Computed values

[r2SCAN+D3(BJ)] C₁₈H₁₀F₂N₂ (space group P2₁/c): cell volume per atom = 9.5 Å³ per atom
[PBEsol+DMFT] MnPd₄CuGa₂ (space group P4/mmm): largest local d moment surviving at long times in the paramagnet = 3.901 Bohr magnetons, highest instantaneous on-site magnetic moment of the d electrons = 3.998 Bohr magnetons